Calculations on Ag3Sn (P63/mmc) with PBEsol yield a bulk modulus K of 100 GPa.
With PBEsol, we obtain for MgCdRh8Zn4Ge2 (I4/mmm) a bulk modulus K of 190 GPa.
With HSE06, we obtain for CsRb2Au3Sb2 (R-3m) a bulk modulus K of 17 GPa.
With PET-MAD-S 1.6 (machine-learned potential), we obtain for BeCdZnTe3 (P3m1) a bulk modulus K of 45 GPa.
With PBEsol, we obtain for Mn2Fe4Pt3Ni3 (P4mm) a bulk modulus K of 205 GPa.
With PET-OMAD-S (machine-learned potential), we obtain for PbSn3Se4 (Cmmm) a bulk modulus K of 49 GPa.
With MACE-MPA-0 (machine-learned potential), we obtain for Hf4TaN4 (I4/m) a bulk modulus K of 243 GPa.
With PBEsol, we obtain for Ba2HfOS3 (Immm) a bulk modulus K of 76 GPa.
Calculations on TiWMoAl (F-43m) with PBEsol yield a bulk modulus K of 205 GPa.
Calculations on ThZr3N4I4 (I4mm) with SevenNet-l3i5+D3(BJ) (machine-learned potential) yield a bulk modulus K of 38 GPa.
Calculations on Ba2LaAg6 (P6/mmm) with MACE-MPA-0 (machine-learned potential) yield a bulk modulus K of 34 GPa.
With PBEsol, we obtain for In4Bi3SbO8 (R-3m) a bulk modulus K of 124 GPa.
Calculations on MgCo4Ga3 (R-3m) with PBEsol yield a bulk modulus K of 176 GPa.
Calculations on Ni2GaP (P21/c) with MACE-MPA-0 (machine-learned potential) yield a bulk modulus K of 127 GPa.
Calculations on YRh2As2 (P4/nmm) with PET-MAD-S 1.6 (machine-learned potential) yield a bulk modulus K of 146 GPa.
Calculations on Al3B2As5 (Imm2) with PET-OMat-S+D3(BJ) (machine-learned potential) yield a bulk modulus K of 90 GPa.